1. SrCa2YSe4 (P2/m): AM05 near-Fermi-level density of states (DOS, window half-width ≈ 0.4 eV) 0.277 states/eV per atom
2. ordered Ga0.875Al0.125P0.25Sb0.75 (Cm, #8), Ga-site Sn (SnGa) (site 4 of 7), 1 in every 21 substituted: r2SCAN meta-GGA lattice parameter a 7.372 Å, lattice parameter b 4.256 Å, lattice constant c 27.65 Å, average distance from the dopant site to its 4 nearest neighbors 2.692 Å, change in average atomic volume 1.109 %